Computed values

Within PET-OMAD-S (machine-learned potential), Hf3NbRu2Zn2 (I4mm) is found to have a polycrystalline shear wave velocity of 2.208 km/s and a θD from the mean sound velocity of 288.6 K.

Al2InBNP3 (Cm) was studied in MACE-MPA-0 (machine-learned potential), where its polycrystalline shear wave velocity equals 3.067 km/s and its θD from the mean sound velocity equals 396.3 K.

Within PET-OMat-S (machine-learned potential), Pt4AlGa3Ge4 (P-43m) is found to have a polycrystalline shear wave velocity of 1.456 km/s and a θD from the mean sound velocity of 186.7 K.

Within PET-OMat-S (machine-learned potential), Ba3SrI4Br4 (Pm) is found to have a polycrystalline shear wave velocity of 1.470 km/s and a θD from the mean sound velocity of 145.9 K.

LuBiV2O8 (I-4m2) was studied in LDA, where its polycrystalline shear wave velocity equals 2.700 km/s and its θD from the mean sound velocity equals 385.1 K.

Eu4AgAs (Cmmm) was studied in HSE06+D3(BJ), where its polycrystalline shear wave velocity equals 1.666 km/s and its θD from the mean sound velocity equals 174.0 K.

Within HSE06, EuAg2GaGe (I4mm) is found to have a polycrystalline shear wave velocity of 1.994 km/s and a θD from the mean sound velocity of 237.8 K.

Al4BP5 (I-4m2) was studied in PBEsol, where its polycrystalline shear wave velocity equals 4.597 km/s and its θD from the mean sound velocity equals 575.6 K.

Ga6N5P (P31m) was studied in PBEsol, where its polycrystalline shear wave velocity equals 3.998 km/s and its θD from the mean sound velocity equals 569.0 K.

Within PET-OMAD-S (machine-learned potential), Ru4As6BiP (Cm) is found to have a polycrystalline shear wave velocity of 3.188 km/s and a θD from the mean sound velocity of 408.6 K.

GaAl4As2Sb3 (I-4m2) was studied in PBEsol, where its polycrystalline shear wave velocity equals 2.727 km/s and its θD from the mean sound velocity equals 302.5 K.

Al4SbAs3 (Pm-3m) was studied in PBEsol, where its polycrystalline shear wave velocity equals 1.983 km/s and its θD from the mean sound velocity equals 248.3 K.

LaScC (Pmmn) was studied in PBEsol, where its polycrystalline shear wave velocity equals 2.081 km/s and its θD from the mean sound velocity equals 246.0 K.

Within PBEsol, Al4AsSb3 (I-42m) is found to have a polycrystalline shear wave velocity of 2.737 km/s and a θD from the mean sound velocity of 300.1 K.

CrCo3Ni (Cm) was studied in MEAM (force field), where its polycrystalline shear wave velocity equals 2.777 km/s and its θD from the mean sound velocity equals 416.3 K.

Within MACE-MPA-0 (machine-learned potential), Ag2HgGeTe2S2 (C2) is found to have a polycrystalline shear wave velocity of 1.361 km/s and a θD from the mean sound velocity of 149.8 K.

CsNaIn2O2 (Cm) was studied in HSE06, where its polycrystalline shear wave velocity equals 1.540 km/s and its θD from the mean sound velocity equals 172.7 K.

Al2PAs (R-3m) was studied in PBEsol, where its polycrystalline shear wave velocity equals 3.586 km/s and its θD from the mean sound velocity equals 422.0 K.

Sn4TeSeS6 (R3m) was studied in PBEsol, where its polycrystalline shear wave velocity equals 2.172 km/s and its θD from the mean sound velocity equals 246.4 K.

InGaAs2O8 (Immm) was studied in MACE-MPA-0 (machine-learned potential), where its polycrystalline shear wave velocity equals 3.841 km/s and its θD from the mean sound velocity equals 575.7 K.

HfZrGe2O8 (Cm) was studied in HSE03, where its polycrystalline shear wave velocity equals 3.293 km/s and its θD from the mean sound velocity equals 478.8 K.

Within PBEsol, Mg3Hf2ZrIr3In3 (Imm2) is found to have a polycrystalline shear wave velocity of 2.140 km/s and a θD from the mean sound velocity of 275.6 K.

Within PET-MAD-S 1.6 (machine-learned potential), Ba4Au2CuAgAs4 (Imm2) is found to have a polycrystalline shear wave velocity of 2.064 km/s and a θD from the mean sound velocity of 227.4 K.

Sr2PdPtH8 (C2/m) was studied in MACE-MPA-0 (machine-learned potential), where its polycrystalline shear wave velocity equals 1.941 km/s and its θD from the mean sound velocity equals 276.4 K.

Within r2SCAN, cesium iodide (CsI) (Fm-3m) is found to have a polycrystalline shear wave velocity of 1.094 km/s and a θD from the mean sound velocity of 93.45 K. Measurements on CsI (CsCl type, Pm-3m) find a transverse speed of sound of 1.276 km/s (286 K, Hill average of single-crystal elastic constants, ultrasonic pulse) and a Debye temperature of 101 K (298 K, diffraction, X-ray Debye-Waller factors).

Within PBEsol, strontium gallate (SrGa2O4) (Pnma) is found to have a polycrystalline shear wave velocity of 3.663 km/s and a θD from the mean sound velocity of 547.3 K.

Ba2SrPbTe3S (Pm) was studied in PET-MAD-S 1.6 (machine-learned potential), where its polycrystalline shear wave velocity equals 1.876 km/s and its θD from the mean sound velocity equals 185.6 K.

Within MACE-MPA-0 (machine-learned potential), W2VMo3Cr2 (I4mm) is found to have a polycrystalline shear wave velocity of 3.121 km/s and a θD from the mean sound velocity of 427.4 K.

W2AlGaS8 (Cm) was studied in SevenNet-0 (machine-learned potential), where its polycrystalline shear wave velocity equals 2.464 km/s and its θD from the mean sound velocity equals 301.8 K.

Cs4Zn4As3P (Imm2) was studied in MACE-MPA-0 (machine-learned potential), where its polycrystalline shear wave velocity equals 2.023 km/s and its θD from the mean sound velocity equals 211.4 K.

Within PET-OMat-S (machine-learned potential), Co4HfNbSi4 (Cmmm) is found to have a polycrystalline shear wave velocity of 3.528 km/s and a θD from the mean sound velocity of 496.4 K.

Within r2SCAN, Cd2Si2P3As (C2) is found to have a polycrystalline shear wave velocity of 3.091 km/s and a θD from the mean sound velocity of 366.8 K.